Calculated properties

Ba<sub>8</sub>RhP<sub>3</sub>Cl<sub>4</sub> in R-3m
functional: r2SCAN+rVV10
electron eff. mass (ab plane): 1.1 m₀
m<sub>e</sub>* along c: 0.78 m₀

Ca<sub>2</sub>MoO<sub>5</sub> in C2
functional: r2SCAN
effective mass of electrons at an angle of 2° to the crystallographic a axis: 4.6 m₀
electron mass parallel to the b-axis: 23 m₀
electron effective mass in a direction tilted 2 degrees from the perpendicular to the ab plane: 23 m₀

FrCuF<sub>5</sub> in Immm
functional: r2SCAN
m<sub>e</sub>* along a: 0.28 m₀
m<sub>e</sub>* along c: 17 m₀
electron mass parallel to the b-axis: 25 m₀

LiGa2NbO6 in C2/c
functional: r2SCAN
electron effective mass along [10−1]: 0.82 m₀
electron mass parallel to the b-axis: 3.8 m₀
electron effective mass in a direction tilted 25 degrees from the perpendicular to the ab plane: 7.3 m₀

K3VO3Se in R3c
functional: r2SCAN
electron eff. mass (ab plane): 12 m₀
m<sub>e</sub>* along c: 12 m₀

C<sub>7</sub>H<sub>4</sub>N<sub>3</sub>OTl in P-1
functional: r2SCAN+rVV10
electron effective mass at 13° from [1−11]: 1.8 m₀
effective mass of electrons at an angle of 34° to the crystallographic a axis: 2.5 m₀
electron effective mass at 28° from [1−1−1]: 5.8 m₀

ScAl2B28 in P1
functional: r2SCAN
electron effective mass at 26° from [111]: 0.63 m₀
electron effective mass along [10−1]: 0.85 m₀
electron effective mass at 14° from the b axis: 1.0 m₀

Mn<sub>2</sub>Br<sub>3</sub>Cl in C2/m
functional: r2SCAN+U+rVV10
electron mass parallel to the b-axis: 1.1 m₀
m<sub>e</sub>* along c: 1.3 m₀

Mn3Ga2Cr12Se24 in I-4m2
functional: r2SCAN
electron eff. mass (ab plane): 0.39 m₀
m<sub>e</sub>* along c: 2.6 m₀

SrCaYBiO<sub>6</sub> in P-4n2
functional: r2SCAN
electron eff. mass (ab plane): 0.58 m₀
m<sub>e</sub>* along c: 0.54 m₀

Be<sub>2</sub>AmSi<sub>2</sub>O<sub>7</sub> in Pmn2<sub>1</sub>
functional: r2SCAN
m<sub>e</sub>* along a: 0.42 m₀
electron mass parallel to the b-axis: 0.43 m₀
m<sub>e</sub>* along c: 0.44 m₀

Sr8V6O19 in C2
functional: r2SCAN+U
electron effective mass along [10−1]: 3.4 m₀
electron effective mass along [101]: 12 m₀

LiBaGaO<sub>3</sub> in Cmcm
functional: r2SCAN
m<sub>e</sub>* along c: 0.48 m₀
m<sub>e</sub>* along a: 0.52 m₀
electron mass parallel to the b-axis: 0.76 m₀

Cs3LaBi2S6 in C2/m
functional: r2SCAN+rVV10
effective mass of electrons at an angle of 7° to the crystallographic a axis: 0.53 m₀
electron mass parallel to the b-axis: 0.64 m₀
electron effective mass in a direction tilted 7 degrees from the perpendicular to the ab plane: 3.8 m₀

LiGaP2Se6 in No. 163
functional: r2SCAN+rVV10
electron eff. mass (ab plane): 0.22 m₀
m<sub>e</sub>* along c: 0.32 m₀

Cs3KAs2O5 in Cm
functional: r2SCAN
conduction-band effective mass 11° off the bc-plane normal: 0.63 m₀
electron mass parallel to the b-axis: 1.1 m₀
effective electron mass at 11° to the c direction: 5.1 m₀

PbSbO<sub>2</sub>I in Cmcm
functional: r2SCAN
electron mass parallel to the b-axis: 0.33 m₀
m<sub>e</sub>* along a: 0.34 m₀
m<sub>e</sub>* along c: 0.43 m₀

Sr4CoNbO8 in Cmmm
functional: r2SCAN+U
m<sub>e</sub>* along a: 0.42 m₀
m<sub>e</sub>* along c: 0.42 m₀

LiTlReBr6 (lithium thallium rhenium bromide) in No. 163
functional: r2SCAN+rVV10
electron eff. mass (ab plane): 4.9 m₀
m<sub>e</sub>* along c: 6.1 m₀

Ac<sub>4</sub>O<sub>4</sub>Se<sub>3</sub> in Amm2
functional: r2SCAN
m<sub>e</sub>* along a: 0.12 m₀
electron mass parallel to the b-axis: 1.7 m₀
m<sub>e</sub>* along c: 2.3 m₀

Na<sub>3</sub>La<sub>2</sub>TmTe<sub>6</sub> in C2/m
functional: r2SCAN+rVV10
electron effective mass in a direction tilted 6 degrees from the perpendicular to the ab plane: 0.60 m₀
m<sub>e</sub>* perpendicular to that axis: 0.49 m₀

BeSiAsP in Cc
functional: r2SCAN
effective electron mass at 3° to the c direction: 0.31 m₀
electron mass parallel to the b-axis: 0.40 m₀
conduction-band effective mass 3° off the bc-plane normal: 0.44 m₀

Ba<sub>2</sub>LuAg<sub>5</sub>S<sub>6</sub> in C2/m
functional: r2SCAN
electron mass parallel to the b-axis: 0.33 m₀
electron effective mass at 5° from [10−1]: 0.55 m₀
electron effective mass at 17° from [101]: 1.2 m₀

MgCuP in P4/nmm
functional: r2SCAN
electron eff. mass (ab plane): 0.43 m₀
m<sub>e</sub>* along c: 0.69 m₀